First-principles data

With r²SCAN, we obtain for H migration by the interstitial mechanism in GaSb (zinc-blende, charge -1) an E<sub>mig</sub> for diffusion in three dimensions of 0.91 eV. Calculations on Au migration by the interstitial mechanism in Si3N4 (space group P63/m) (β-phase, charge +1) with HSE06 yield a migration energy barrier along the [0 0 1] direction of 0.22 eV.